Simulation summary

Calculations on a vacancy–Al defect pair (v_{Ga}–Al_{Ga}) in IGZO (P2/m) (with its cations ordered, net spin 1 μB at charge 0 and 0 μB at charge -1) with hybrid DFT (HSE06) (remark: one charge is never the lowest (negative U); the carrier changes its orbital on the way; such barriers missed their lab check, and real ones can be far lower) yield a height of the crossing point above the initial-state minimum in the configuration coordinate diagram, electron capture at q = 0 of 0.03 eV, a Marcus activation energy for electron capture by the defect in charge state 0 of 0.02 eV and a Marcus hole-capture barrier, q = -1 of 0.02 eV.
With DFT (r2SCAN), we obtain for a substitutional Au impurity at the Hf site in HZO (Pc) (net spin 0 μB at charge +1 and 1 μB at charge 0) (remark: from an extrapolated curve; such barriers missed their lab check, and real ones can be far lower) a height of the crossing point above the initial-state minimum in the configuration coordinate diagram, electron capture at q = +1 of 1.45 eV.
With hybrid DFT (HSE06), we obtain for a H–Nb defect pair (H_{i}–Nb_{Hf}) in baddeleyite-type hafnium dioxide (net spin 0 μB at charge 0 and 1 μB at charge -1) (remark: such barriers missed their lab check, and real ones can be far lower) a height of the crossing point above the initial-state minimum in the configuration coordinate diagram, electron capture at q = 0 of 0.08 eV and a Marcus activation energy for electron capture by the defect in charge state 0 of 0.08 eV.
Calculations on a substitutional Tc impurity at the Al site in w-aluminum nitride (net spin 5 μB at charge -1 and 4 μB at charge -2) with DFT (r2SCAN) (remark: such barriers missed their lab check, and real ones can be far lower) yield a height of the crossing point above the initial-state minimum in the configuration coordinate diagram, electron capture at q = -1 of 0.06 eV and a Marcus activation energy for electron capture by the defect in charge state -1 of 0.06 eV.
Calculations on a vacancy–Cl defect pair (v_{Si}–Cl_{C}) in 4H-silicon carbide (on the hexagonal site of Si and the quasi-cubic site of C, net spin 1 μB at charge +2 and 2 μB at charge +1) with HISS (remark: the spin is unsure; may be a broken-symmetry spin state; such barriers missed their lab check, and real ones can be far lower) yield an E_b,p (classical, CC diagram, q = +1 before capture) of 0.39 eV and a Marcus hole-capture barrier, q = +1 of 0.51 eV.
Calculations on O on N's site next to interstitial H in wurtzite GaN (P63mc) (net spin 0 μB at charge +2 and 1 μB at charge +1, in a metastable form at charge +2) with HISS (remark: one charge is never the lowest (negative U); the pair isn't bound at some charges; from an extrapolated curve; such barriers missed their lab check, and real ones can be far lower) yield a height of the crossing point above the initial-state minimum in the configuration coordinate diagram, electron capture at q = +2 of 0.07 eV, a Marcus activation energy for electron capture by the defect in charge state +2 of 0.07 eV and a Marcus hole-capture barrier, q = +1 of 0.88 eV.
With HISS, we obtain for a vacancy–C defect pair (v_{O}–C_{Al}) in α-aluminium oxide (net spin 2 μB at charge -1 and 1 μB at charge -2) (remark: the same atoms are lower as another defect; it has rearranged away from the named sites; such barriers missed their lab check, and real ones can be far lower) a height of the crossing point above the initial-state minimum in the configuration coordinate diagram, electron capture at q = -1 of 0.70 eV, a Marcus activation energy for electron capture by the defect in charge state -1 of 0.66 eV, an E_b,p (classical, CC diagram, q = -2 before capture) of 1.87 eV and a Marcus hole-capture barrier, q = -2 of 1.53 eV.
Calculations on a substitutional Ag impurity at the Zr site in monoclinic zirconium oxide (net spin 0 μB at charge -1 and 1 μB at charge -2) with hybrid DFT (HSE06) (remark: the host also self-traps holes; such barriers missed their lab check, and real ones can be far lower) yield an E_b,p (classical, CC diagram, q = -2 before capture) of 0.24 eV and a Marcus hole-capture barrier, q = -2 of 0.16 eV.
Calculations on a substitutional Ti impurity at the Y site in cubic yttrium(III) oxide (Ia-3) (on the Y site with 6 O neighbours at a mean 2.28 Å, net spin 0 μB at charge +1 and 1 μB at charge 0) with HISS (remark: such barriers missed their lab check, and real ones can be far lower) yield a height of the crossing point above the initial-state minimum in the configuration coordinate diagram, electron capture at q = +1 of 0.27 eV and a Marcus activation energy for electron capture by the defect in charge state +1 of 0.26 eV.
Calculations on a substitutional Tc impurity at the In site in zinc-blende indium(III) phosphide (F-43m) (net spin 2 μB at charge +2 and 1 μB at charge +1) with hybrid DFT (HSE06) (remark: such barriers missed their lab check, and real ones can be far lower) yield an E_b,p (classical, CC diagram, q = +1 before capture) of 0.01 eV and a Marcus hole-capture barrier, q = +1 of 0.01 eV.
With HISS, we obtain for interstitial Ru in zinc-blende GaAs (F-43m) (net spin 1 μB at charge +1 and 2 μB at charge 0) (remark: such barriers missed their lab check, and real ones can be far lower) a height of the crossing point above the initial-state minimum in the configuration coordinate diagram, electron capture at q = +1 of 1.35 eV, a Marcus activation energy for electron capture by the defect in charge state +1 of 0.90 eV and a Marcus hole-capture barrier, q = 0 of 0.31 eV.
With HISS, we obtain for Sn on In's site next to a vacancy of O in bixbyite In2O3 (Ia-3) (on the In site with 6 O neighbours at a mean 2.19 Å, net spin 1 μB at charge +2 and 0 μB at charge +1) (remark: one charge is never the lowest (negative U); the pair isn't bound at some charges; from an extrapolated curve; such barriers missed their lab check, and real ones can be far lower) a height of the crossing point above the initial-state minimum in the configuration coordinate diagram, electron capture at q = +2 of 0.00 eV and a Marcus activation energy for electron capture by the defect in charge state +2 of 0.00 eV.
Calculations on a vacancy–Ag defect pair (v_{Zn}–Ag_{Zn}) in wurtzite zinc(II) oxide (P6_3mc) (net spin 0 μB at charge -1 and 1 μB at charge -2) with DD-r2SCAN (remark: a lower electronic state was found; such barriers missed their lab check, and real ones can be far lower) yield a height of the crossing point above the initial-state minimum in the configuration coordinate diagram, electron capture at q = -1 of 0.51 eV, a Marcus activation energy for electron capture by the defect in charge state -1 of 0.56 eV and a Marcus hole-capture barrier, q = -2 of 0.23 eV.
With DFT (r2SCAN), we obtain for a substitutional Sb impurity at the Ga site in beta-gallia (C2/m) (on the Ga site with 6 O neighbours at a mean 2.00 Å, net spin 0 μB at charge +2 and 1 μB at charge +1) (remark: one charge is never the lowest (negative U); from an extrapolated curve; such barriers missed their lab check, and real ones can be far lower) a height of the crossing point above the initial-state minimum in the configuration coordinate diagram, electron capture at q = +2 of 0.13 eV and a Marcus activation energy for electron capture by the defect in charge state +2 of 0.16 eV.
Calculations on an In–Al defect pair (In_{Si}–Al_{Si}) in c-silicon (net spin 0 μB at charge 0 and 1 μB at charge -1) with DD-r2SCAN (remark: from an extrapolated curve; such barriers missed their lab check, and real ones can be far lower) yield a height of the crossing point above the initial-state minimum in the configuration coordinate diagram, electron capture at q = 0 of 0.14 eV.